DFT results

When samarium niobium boride (SmNbB4) [P6/mmm] is calculated with r2SCAN (remark: 4f moments left out), the total magnetic moment per atom is 0.00 μB per atom.